Computed values

1. SiGe cluster model Ge(SiH3)2(OH)-H undergoing Ge-H oxidation by aqueous HO2⁻, 3 further explicit waters, etchant at 1 mol/L, multistep oxidation: ωB97M-V/SMD//B3LYP-D4 (remark: this method missed its lab check; no saddle was found, so a constrained structure stands in for it) electronic energy of the first transition state relative to the separated reactants (Ge-O forms) -25.7 kJ/mol
2. overlayer of atomic nitrogen on the Sc/Si-terminated (010) surface of ScSi (lattice parameters c < a < b), 1.16 nm² cell: r2SCAN+rVV10//rev-vdW-DF2 (remark: not checked against measurements; the surface itself rearranges; at best metastable in rev-vdW-DF2; lies above a mixture of thinner and denser layers in rev-vdW-DF2) mean formation energy per adsorbate (10.3 per nm², against N2(g)) -1.37 eV
3. Cu (space group Fm-3m), cleavage through a sheet of Cr on Cu sites in the (111) plane, 4.52 Cr per nm² or 1 per 4 primitive cells of the plane, neutral cell, cut between atomic planes 2.06 Å apart: r2SCAN meta-GGA (remark: not checked against measurements) relaxed work of separation (both faces together) 3.09 J/m²
4. 180° ferroelectric domain wall parallel to (100) in the polar orthorhombic (Pca2_1) phase of Hf0.5Zr0.5O2, with the tetragonal pattern kept and the polar layers shifted by half a cell, cations ordered in planes that alternate along a: LDA on r2SCAN+rVV10 geometries (remark: not checked against measurements) wall energy 478.4 mJ/m², barrier for the whole wall to move one step (with oxygen staying in its cation tetrahedron) 11.5 mJ/m²
5. decomposition of surface-bound N2O to surface-bound NO and nitrogen adatom on Ir(111): r2SCAN+rVV10//rev-vdW-DF2 (remark: the same calculation in rev-vdW-DF2 missed its lab check) activation barrier from the adsorbed reactant 0.38 eV, energy of the transition state relative to the gas-phase reactant -0.36 eV
6. asymmetric 86° (8 -9 1 5)/(4 -3 -1 -15) grain boundary in hcp Ru: RPBE (remark: not checked against measurements) grain boundary energy 2.08 J/m²
7. the gas-phase dissociation TeO2Br2 → TeO2Br + Br: r2SCAN-D4//ωB97X-D3(BJ) (remark: not checked against measurements) bond dissociation energy at 0 K 1.65 eV
8. the gas-phase dissociation BMeBr → BMe + Br: PBE0-D3(BJ)//ωB97X-D3(BJ) (remark: not checked against measurements) bond dissociation energy at 0 K 3.60 eV
9. Si-I, Au_{Si}–B_{Si} center, charge 0, spin 1, about C1 symmetry, nucleus: Si with 4 Si at 2.35 to 2.39 Å, 3.6 Å from the atom with the most spin: DD-PBE0 on HSE06 geometries (remark: the ground state is unsure; the isotropic part lacks core polarization) isotropic ²⁹Si hyperfine coupling a -17.5 MHz, axial ²⁹Si hyperfine coupling b (A∥ = a + 2b) -3.13 MHz
10. gas-phase ion-pair formation e⁻ + AlH(NMe2) → AlH⁺ + NMe2⁻ + e⁻: PBE0-D3(BJ)//ωB97X-D3(BJ) (remark: not checked against measurements) thermochemical threshold energy at 0 K 10.25 eV
11. low-density amorphous structure of InGaZnO4 at 5.53 grams per cubic centimetre, O atom (bonded to 1 In and 2 Ga; 2.70 Å from the defect) at an O vacancy (charge 0; the missing O was bonded to 2 In and 1 Ga; nearest metals Ga at 1.8 Å, In at 1.8 Å, In at 2.7 Å, Ga at 2.9 Å and Zn at 3.3 Å): r2SCAN meta-GGA (remark: such values missed their lab check; a learned potential made the glass) quadrupole coupling C_Q of ¹⁷O 5.29 MHz, field-gradient asymmetry η 0.22
12. first transition state for Si–O bond cleavage in Si(OSiH3)(OH)2-OSiH3 (SiO2 cluster model) by HF in water, 1 further explicit water, etchant at 1 mol/L, associative path; at this point: Si-F forms and 2 H transfers: ωB97M-V/SMD//B3LYP-D4 Si-O Wiberg bond order (bond to the leaving group) 0.63, intrinsic atomic orbital charge on the central Si 1.91 e, intrinsic atomic orbital charge on the leaving O -1.04 e, Si-F Wiberg bond order (forming bond) 0.26
13. NiAs-type NiBi (space group P63/mmc), averaged over orientations, single crystal with fully diffuse surfaces: r2SCAN + spin-orbit coupling + a Boltzmann size-effect model (remark: not checked against measurements; its bulk resistivity comes from a calculation that missed its lab check) thin-film resistivity at 295 K (5 nm thick) 24.2 μΩ cm, thin-film resistivity at 295 K (10 nm thick) 19.1 μΩ cm, thin-film resistivity at 295 K (20 nm thick) 16.3 μΩ cm, thin-film resistivity at 295 K (50 nm thick) 14.7 μΩ cm
14. H-elimination step cyclo[CH2CH2CH2CH2CH]* → cyclo[CH2CH2CH2CHCH]* + H* on a RhAl(110) slab with Al/Rh termination: rev-vdW-DF2 (remark: not checked against measurements) reaction energy (each species adsorbed separately) -0.65 eV
15. bare, unpassivated (001) surface of the C54 polymorph of TiSi2, F atom (bonded to C; one of 2 alike) of intact adsorbed CHF3, coverage 0.64 per nm²: RPBE ΔSCF on r2SCAN+rVV10 geometries (remark: its lab check passed, but had no case like this; the thin slab distorts; the surface is metastable, as it has a lower form) core-level F 1s binding energy (from the Fermi level, calibrated to one measured line) 689.38 eV
16. amorphous In-Zn mixed oxide with a molar In-to-Zn ratio of 1:3, In atom (bonded to 6 O; 3.86 Å from the defect) at an O vacancy holding one H (charge +1; as H on metal; the missing O was bonded to 2 In and 2 Zn; nearest metals Zn at 1.8 Å, Zn at 2.3 Å, In at 2.5 Å, In at 2.6 Å and Zn at 2.8 Å): r2SCAN meta-GGA (remark: not checked against measurements; a learned potential made the glass; without the cell's charged background, about 0.2 eV higher per unit of positive charge; with the core hole its sign may differ) initial-state In 1s binding-energy shift (relative to its element's mean in the defect-free film) -0.26 eV, initial-state In 1s binding-energy shift (relative to the same atom without the defect) -0.01 eV
17. the reaction Co(acac)3(g) + AlH(CH3)2(g) → CoAl(s) + 11/5 CH2CCHCCH(g) + 6 CO(g) + 48/5 H2(g), acac: acetylacetonate: optB88-vdW//rev-vdW-DF2 (remark: this method missed its lab check, putting depositions too far uphill) electronic reaction energy 17.96 eV, reaction free energy with each gas at 1 bar (200 °C) 4.71 eV, reaction free energy with each gas at 1 bar (300 °C) 2.46 eV, reaction free energy with each gas at 1 bar (400 °C) 0.20 eV
18. amorphous form of Ga2O3, O atom (neighbours Ga at 1.78 Å (which has 4 O), Ga at 1.78 Å (4 O); 3.63 Å from the defect) at an O vacancy (charge 0; the missing O was bonded to 3 Ga; nearest metals Ga at 1.3 Å, Ga at 1.7 Å, Ga at 2.4 Å, Ga at 3.3 Å and Ga at 3.7 Å), 1 eV broadening, energy scale calibrated to ZnO's measured peak: r2SCAN with a full core hole (remark: not checked against measurements; a learned potential made the glass) peak cross-section of the O K-edge absorption (1st of 4 peaks) 0.91 Mb, peak cross-section of the O K-edge absorption (2nd of 4 peaks) 0.82 Mb, peak cross-section of the O K-edge absorption (3rd of 4 peaks) 0.65 Mb, peak cross-section of the O K-edge absorption (4th of 4 peaks) 0.55 Mb
19. hafnium zirconium oxide (HfZrO4) (space group P21), point defect Au_{Zr}, an ordered alloy: r2SCAN with HSE06 band edges (remark: spin-orbit coupling matters here, and is left out; less sure for a partly filled d or f shell; the host's gap may be too narrow) transition level above valence band (+1/0) 1.36 eV, transition level below conduction band (+1/0) 4.35 eV, transition level above valence band (0/-1) 1.60 eV, transition level below conduction band (0/-1) 4.10 eV, transition level above valence band (-1/-2) 2.95 eV, transition level below conduction band (-1/-2) 2.75 eV
20. Ge-I, point defect Tc_{Ge}, at the measured lattice, charge -1, atom: Ge with 1 Tc at 2.38 Å and 3 Ge at 2.46 Å, 2.4 Å from the defect: r2SCAN meta-GGA Bader charge of Ge (ground state) 0.01 e, change in the Bader charge of Ge (from the perfect crystal) 0.01 e
21. amorphous Ta2O5 with 4.7 OH per nm², reaction [C4H9S]* + Ru(tmm)(CO)3 → [C4H9S]Ru(tmm)(CO)2* + CO (Ru(tmm)(CO)3 = tricarbonyl(trimethylenemethane)ruthenium) at a full inhibitor layer of butanethiol (bound by BuSH + OH* → C4H9S* + H2O; 3.1 per nm²), less one molecule per cell,, 1.27 nm² cell: r2SCAN+rVV10 (remark: not checked against measurements; one patch of a glass that a learned potential made; the slab has a lower form) reaction energy (from the separated reactants to the adsorbed products) 0.59 eV, reaction energy (from the separated reactants to the separated products) 0.75 eV
22. NiH⁺ formation from gas-phase NiH2 (e⁻ + NiH2 → NiH⁺ + H + 2e⁻): PBE0-D3(BJ)//ωB97X-D3(BJ) (remark: not checked against measurements; a ground state's spin is unsure) thermochemical threshold energy at 0 K 10.45 eV
23. clean monoclinic HfO2(-111) slab, C atom (in C4H10N; bonded to N and 3 C) of reacted SiH2(NHtBu)2 (split into C4H12NSi (on Hf and O) and C4H10N (on Hf)), coverage 0.76 per nm²: HSE06 ΔSCF on r2SCAN+rVV10 geometries (remark: its lab check passed, but had no case like this; other products may be lower) core-level C 1s binding energy (from the vacuum level of the adsorbate-free surface, calibrated to one measured line) 290.95 eV
24. gaseous tfac, name: the neutral radical of the trifluoroacetylacetonato ligand: binary-encounter-Bethe (BEB) theory on Hartree-Fock orbitals with an ωB97M-V threshold (remark: not checked against measurements) electron energy at the peak of the ionization cross section 102 eV
25. gas-phase dissociative ionization e⁻ + AlMe3(PH3) → AlMe2(PH3) + CH3⁺ + 2 e⁻: B2GP-PLYP-D3(BJ)//ωB97X-D3(BJ) (remark: not checked against measurements) thermochemical threshold energy at 0 K 13.26 eV
26. reaction Al(CH3CH(CH2)CH3)2(acac)* → Al(CH3CH(CH2)CH3)(acac)* + CH3CH(CH2)CH3* on Al-terminated θ-CuAl2(001), acac: acetylacetonate: RPBE//rev-vdW-DF2 (remark: the saddle has no imaginary mode on a rigid slab) activation barrier from the adsorbed reactant 0.79 eV, energy of the transition state relative to the gas-phase reactant 0.88 eV
27. filled β-Mn-type Mo3Pt2N, r2SCAN structure: PBEsol + Boltzmann transport with a constant mean free path (remark: the same calculation in r2SCAN missed its lab check) apparent carrier density from the size of the mean Hall coefficient at 295 K 0.505 ×10²² cm⁻³, Hall mobility at 295 K per nm of mean free path 1.95 cm²/(V s)
28. gas-phase dissociation WCl5(SMe) → WCl4(SMe) + Cl: ωB97M-V//ωB97X-D3(BJ) (remark: not checked against measurements) bond dissociation energy at 0 K 1.63 eV
29. gallium arsenide (GaAs) (space group F-43m), four-layer hexagonal inclusion on (111), both faces together, repeated every 52 Å: HSE06 on r2SCAN geometries (remark: not checked against measurements; a shift away from the gap comes only from the repetition) calculated band gap narrowing 0.031 eV, valence band edge relative to the perfect crystal's 0.048 eV, conduction band edge relative to the perfect crystal's 0.018 eV
30. AlN(10-10), with one NH2 on each top Al and one H on each top N, N atom (in CH5AlN; bonded to 2 H and Al; accepting 2 H bonds from N, donating an H bond to N) of the adsorbed product of the step N-AlMe2* + NH3 → N-AlMe(NH2)* + CH4 (earlier: AlMe3 monomer binds at N-H and loses Me as CH4), coverage 1.08 per nm²: r2SCAN+rVV10 (remark: the product may have lower forms) shortest bond length N-H 1.01 Å, longest bond length N-H 1.02 Å, bond length N-Al 1.84 Å, shortest hydrogen-bond length from H to its acceptor (accepted from N) 2.10 Å, hydrogen-bond length from H to its acceptor (donated to N) 2.23 Å, height above the adsorbate-free surface's top heavy atom 0.9 Å
31. gas-phase dissociation PMe2(OtBu) → PMe(OtBu) + CH3: PBE0-D3(BJ)//ωB97X-D3(BJ) (remark: not checked against measurements) bond dissociation energy at 0 K 2.94 eV
32. gaseous RhClF5: ωB97M-V//ωB97X-D3(BJ) (remark: the doublet is spin-contaminated, so the true gap may be twice this) energy of the doublet relative to the quartet 2.3 kJ/mol